Crystal	Case	Functional	Remark	Isotropic component of the aluminum-27 hyperfine interaction [MHz]	²⁷Al anisotropic hyperfine constant b (A∥ = a + 2b) [MHz]
wurtzite aluminium nitride	vacancy–Mg complex (V(N)–Mg(Al)), charge +1, spin 1/2, about Cs symmetry, nucleus: Al with 3 N at 1.82 to 1.83 Å, 3.6 Å from the atom with the most spin	r2SCAN on HSE06 geometries	the isotropic part lacks core polarization	-4.02	4.03